First-principles data

monoclinic La8O8NS2F in P2/m, gap: HSE06
functional: the Bethe-Salpeter equation (on r2SCAN's bands, from HSE06's gap)
first optically allowed excitonic transition energy (using the HSE06 bandgap): 3.08 eV

tetragonal ordered Rb0.5K0.5LiO in P4/nmm, gap: HSE06
functional: the Bethe-Salpeter equation (on r2SCAN's bands, from HSE06's gap)
first optically allowed excitonic transition energy (using the HSE06 bandgap): 3.15 eV